Computed values

Task: estimate the DFT (PBE) result for the (103) surface of β-MoGe2 [I4/mmm].
Answer: work function Φ 4.40 eV

Q: What does DFT (r2SCAN) give for the (1 2 0) facet of SrLu₁₁Ir₁₂ [Cmmm, no. 65]?
A: The work function Φ is 3.78 eV.